Computed values

Electrons in the conduction band of L12 Pt<sub>3</sub>Pb (Pm-3m, cubic) was studied in r2SCAN+SOC (remark: The undoped crystal's own electrons and holes change the coefficient by 10 μV/K or more up to 10²¹ per cm³ at 300 K, up to 10²¹ at 600 K and up to 10²¹ at 900 K, and the second set's often at heavier doping and lower temperature too. Those values, of which some even have their sign reversed, hang on the overlap, and on giving electrons and holes the same relaxation time. HSE06 gives these bands no gap), where its peak thermoelectric power factor per relaxation time at 300 K equals 0.28 ×10¹⁰ W/(m K² s), its peak thermoelectric power factor per relaxation time at 600 K equals 1.7 ×10¹⁰ W/(m K² s) and its peak thermoelectric power factor per relaxation time at 900 K equals 4.8 ×10¹⁰ W/(m K² s).

Within DFT-r2SCAN, trigonal YTiSbO<sub>6</sub> (P312, trigonal) is found to have a stiffness coefficient c<sub>11</sub> of 305 GPa, a stiffness coefficient c<sub>12</sub> of 142 GPa, a stiffness coefficient c<sub>13</sub> of 107 GPa, a stiffness coefficient c<sub>33</sub> of 191 GPa, a stiffness coefficient c<sub>44</sub> of 81.4 GPa and a stiffness coefficient c<sub>15</sub> of 24.1 GPa.

Ba3BPS7 (Pnma) (at 300 K) was studied in r2SCAN+rVV10, where its a-axis phonon thermal conductivity κ<sub>ph</sub> equals 0.65 W m⁻¹ K⁻¹, its phonon thermal conductivity along b equals 0.77 W m⁻¹ K⁻¹ and its lattice thermal conductivity along [001] equals 0.65 W m⁻¹ K⁻¹.

Within r2SCAN+SOC, p-type carriers in rhombohedral As<sub>2</sub>Te<sub>2</sub>Se (R-3m, rhombohedral) (remark: The undoped crystal's own electrons and holes change the coefficient by 10 μV/K or more up to 10¹⁸ per cm³ at 600 K and up to 10¹⁹ at 900 K, and the second set's often at heavier doping and lower temperature too. Those values, of which some even have their sign reversed, hang on the gap, and on giving electrons and holes the same relaxation time. r2SCAN usually makes a gap too narrow. HSE06 gives these bands a gap of 0.62 eV) is found to have an absolute Seebeck coefficient S(T = 600 K) at doping level N = 1e+18 cm⁻³ of 342 uV/K, an absolute Seebeck coefficient S(T = 600 K) at doping level N = 1e+19 cm⁻³ of 438 uV/K, an absolute Seebeck coefficient S(T = 600 K) at doping level N = 1e+20 cm⁻³ of 254 uV/K and an absolute Seebeck coefficient S(T = 600 K) at doping level N = 1e+21 cm⁻³ of 104 uV/K.

Within DFT-r2SCAN, cubic Zn<sub>4</sub>P<sub>6</sub>N<sub>12</sub>Se (I-43m, cubic) is found to have a F<sub>vib</sub>(50 K) of 101 meV atom⁻¹, a F<sub>vib</sub>(100 K) of 100 meV atom⁻¹, a F<sub>vib</sub>(200 K) of 94 meV atom⁻¹, a F<sub>vib</sub>(298 K) of 83 meV atom⁻¹, a F<sub>vib</sub>(600 K) of 19 meV atom⁻¹ and a F<sub>vib</sub>(1000 K) of -116 meV atom⁻¹.

Within DFT-r2SCAN, triclinic Au<sub>3</sub>ScO<sub>6</sub> (P-1, triclinic) (T = 300 K) is found to have a median phonon group velocity (heat-carrying modes, κ<sub>max</sub> direction) of 2.5 km s⁻¹ and a τ<sub>median</sub> of heat carriers along the axis of largest κ of 15 ps.

Within DFT-r2SCAN, orthorhombic VRhAs (Pnma, orthorhombic) (T = 600 K) is found to have a median phonon MFP for thermal transport of 16 nm, a median velocity of the phonons responsible for heat conduction of 2.9 km s⁻¹ and a median relaxation time τ of the heat carriers of 5.0 ps.

tetragonal indium sulfide (I4<sub>1</sub>md, tetragonal) was studied in r2SCAN+rVV10 and r2SCAN, where its stiffness coefficient c<sub>11</sub> equals 50.2 GPa, its stiffness coefficient c<sub>12</sub> equals 8.6 GPa, its stiffness coefficient c<sub>13</sub> equals 9.8 GPa, its stiffness coefficient c<sub>33</sub> equals 38.0 GPa, its stiffness coefficient c<sub>44</sub> equals 13.3 GPa and its stiffness coefficient c<sub>66</sub> equals 4.1 GPa.

Within DFT-r2SCAN, orthorhombic K<sub>2</sub>CdSn (Cmcm, orthorhombic) is found to have an avg. on-site spring constant k of K of 19 N/m, an avg. on-site spring constant k of Cd of 58 N/m and an avg. on-site spring constant k of Sn of 67 N/m.

Within DFT-HSE06, cubic ZrFeIrAl (F-43m, cubic) is found to have an electronic part of the relative permittivity (ε<sub>el</sub>) of 19.4, a refractive index of 4.40, a refractive index anisotropy (Δn) of 0.000, a sub-bandgap reflectance of 0.396 and an electronic polarisability of 12.1 Å³ per formula unit.

orthorhombic Ba<sub>2</sub>PO<sub>3</sub>N (Pnma, orthorhombic) was studied in DFT-r2SCAN, where its static dielectric constant equals 15.4.

Within r2SCAN+rVV10, monoclinic Pt<sub>2</sub>CrSe<sub>6</sub> (C2/m, monoclinic) (T = 300 K) is found to have a median phonon MFP for thermal transport of 46 nm, a median velocity of the phonons responsible for heat conduction of 1.9 km s⁻¹ and a median relaxation time τ of the heat carriers of 21 ps.